Q: What does DFT-r2SCAN give for the 180-degree domain wall lying in the (100) plane of tetragonal BaTiO3 (at -0.5% biaxial strain across the polar axis) (remark: not checked against measurements)?
A: The difference in polarization between the domains on either side of the wall is 85.8 μC/cm².

Task: estimate the r2SCAN+rVV10 result for the 180-degree domain wall lying in the (100) plane of tetragonal PbTiO3 (at +2% biaxial strain across the polar axis) (remark: not checked against measurements).
Answer: difference in polarization between the domains on either side of the wall 165.3 μC/cm², expansion across the domain wall -1 pm and largest Bloch-like polar displacement in the wall 0.340 Å

Q: What does r2SCAN+rVV10 give for the 180° polarization domain wall on the (100) plane of orthorhombic ZrO2 (space group No. 29, Pca2_1) (with the tetragonal pattern kept and the polar layers shifted by half a cell, at -2% biaxial strain across the polar axis) (remark: not checked against measurements)?
A: The polarization step across the wall, oxygen staying in its cation tetrahedron is 121.3 μC/cm² and the expansion across the domain wall is -10 pm.

Task: estimate the DFT-PBEsol result for w-CuI with a 180° domain wall on (11-20) (the armchair inversion boundary) (remark: not checked against measurements).
Answer: difference in polarization between the domains on either side of the wall 53.7 μC/cm²

Q: What does r2SCAN+rVV10 give for the 180° polarization domain wall on the (100) plane of orthorhombic HfO2 (space group No. 29, Pca2_1) (with the tetragonal pattern kept and the polar layers shifted by half a cell, strained across the polar axis by -3% along a and 0% along b) (remark: not checked against measurements)?
A: The polarization step across the wall, oxygen staying in its cation tetrahedron is 116.4 μC/cm² and the expansion across the domain wall is -1 pm.

Task: estimate the r2SCAN+rVV10 result for the 180° domain wall on (10-10) in R3c LiTaO3 (the X wall, at +1% biaxial strain across the polar axis) (remark: not checked against measurements).
Answer: difference in polarization between the domains on either side of the wall 116.9 μC/cm², expansion across the domain wall 1 pm and largest Bloch-like polar displacement in the wall 0.000 Å

Task: estimate the DFT-r2SCAN result for w-CuBr with a 180° domain wall on (11-20) (the armchair inversion boundary, at -3% biaxial strain across the polar axis) (remark: not checked against measurements).
Answer: difference in polarization between the domains on either side of the wall 67.6 μC/cm²

Task: estimate the r2SCAN+rVV10 result for the 180° domain wall on (10-10) in wurtzite AgI (the zigzag inversion boundary IDB*) (remark: not checked against measurements).
Answer: difference in polarization between the domains on either side of the wall 43.6 μC/cm²

Task: estimate the DFT-r2SCAN result for the 180° domain wall on (110) in polar orthorhombic (Pca21) Zr0.75Hf0.25O2 (a twin that exchanges a and b, by the operation (b,-a,-c), cations ordered with one Hf in each 12-atom cell) (remark: not checked against measurements).
Answer: polarization step across the wall, oxygen staying in its cation tetrahedron 103.6 μC/cm²

Task: estimate the r2SCAN+rVV10 result for the 180° domain wall on (100) in polar orthorhombic (Pca21) Hf0.5Zr0.5O2 (with the tetragonal pattern kept and the polar layers in register, cations ordered in planes that alternate along c) (remark: not checked against measurements).
Answer: change in polarization across the wall, with oxygen crossing the cation plane 134.4 μC/cm² and expansion across the domain wall 2 pm